{"formula": "ZrTaB3", "sg": "#63", "xc": "r²SCAN", "absorption cross section per unit volume of a small sphere in water from 400 to 700 nm [μm²/μm³]": 13, "absorption cross section per unit volume of a small sphere in water from 700 to 1350 nm [μm²/μm³]": 5.0}